{"compound": "Ti₃VW", "space_group": "P1̄, #2", "method": "DFT (r2SCAN)", "bare plasma frequency ω_pl [eV]": 2.65, "RMS Fermi velocity [×10⁵ m/s]": 2.11, "electrical resistivity times electron MFP [×10⁻¹⁶ Ω m²]": 16.5, "ω_p,min [eV]": 2.25, "largest principal value of ω_p [eV]": 3.14, "ρ × λ (best axis) [×10⁻¹⁶ Ω m²]": 12.9}
{"compound": "Ce₂Ru₃Ge₅", "space_group": "Ibam, #72", "system": "99Ru Mössbauer parameters", "method": "DFT (r2SCAN)", "mean isomer shift δ with respect to metallic ruthenium [mm/s]": -0.43}